| Crystal | Case | Functional | Remark | Result |
|---|---|---|---|---|
| bare a-Al2O3 | surface Al atom (bonded to 5 O, and to F of the adsorbate; 0.9 Å below the adsorbate-free surface's top heavy atom) beside reacted WF6 (split into F5W (on Al and O) and F (on Al)), coverage 0.90 × 10¹⁴ cm⁻² | PBEsol ΔSCF on r2SCAN+rVV10 geometries | its lab check passed, but had no case like this; one small patch, and a learned potential made the glass; other products may be lower | XPS chemical shift of Al 2p3/2 from the substrate component 0.77 eV |
| clean (10-10)-oriented AlN surface | surface Al atom (bonded to 3 N, and to F of the adsorbate; 0.2 Å below the adsorbate-free surface's top heavy atom; one of 2 alike) beside intact adsorbed hexafluoroacetylacetone (enol), coverage 1.08 × 10¹⁴ cm⁻² | HSE06 ΔSCF on r2SCAN+rVV10 geometries | its lab check passed, but had no case like this; at best metastable, as a reacted form is lower | XPS chemical shift of Al 2p3/2 from the substrate component 0.84 eV |
| α-cristobalite SiO2(101) with 2.4 OSiMe3 and 2.4 OH per nm² | Al atom (bonded to H and 2 C, and to O of the surface) of intact adsorbed AlHMe2, coverage 0.61 per nm² | HSE06 ΔSCF on r2SCAN+rVV10 geometries | not checked against measurements; one of several forms of this termination | core-level Al 2p3/2 binding-energy shift (relative to Al bonded to H and 2 C in gaseous AlHMe2) -2.30 eV |
| Ir(111)-(2×2) with 0.25 ML of O in fcc sites | Al atom (bonded to C and 2 Cl, and to O of the surface) of intact adsorbed AlMeCl2, coverage 0.98 × 10¹⁴ cm⁻² | PBEsol ΔSCF on r2SCAN+rVV10 geometries | not checked against measurements; at best metastable, as a reacted form is lower | core-level Al 2p3/2 binding-energy shift (relative to Al bonded to C and 2 Cl in gaseous AlMeCl2, after adding the adsorbate-free surface's work function) -2.37 eV |